DFT results

According to PBEsol, Ca2H3AsO6 [P-62m, hexagonal] (remark: doubtful: two programs disagree under PBEsol) has a lowest optical phonon at the zone centre (negative if imaginary) of -109.0 cm⁻¹, a mean electronic relative permittivity of 4.548 and a long-wavelength refractive index (mean over directions) of 2.133.
Experimentally, AlN (P63mc) has an electronic permittivity of 4.6 and a refractive index of 2.11 (at 1550 nm, 300 K). According to LDA, wurtzite AlN has a lowest optical phonon at the zone centre (negative if imaginary) of 238.8 cm⁻¹, a mean electronic relative permittivity of 4.476, a long-wavelength refractive index (mean over directions) of 2.116 and a birefringence (extraordinary less ordinary index) of 0.052.
According to PBEsol, CsLiTa2O6 [P4/mmm] (on the lattice of RbLiTa2O6) has a lowest optical phonon at the zone centre (negative if imaginary) of -211.3 cm⁻¹ and a mean electronic relative permittivity of 5.865.
At the PBEsol level, Cd3F2Br2Cl2 [Fmmm, orthorhombic] (-1% uniaxial strain along [010]) shows a lowest optical phonon at the zone centre (negative if imaginary) of -37.45 cm⁻¹ and a mean electronic relative permittivity of 3.158.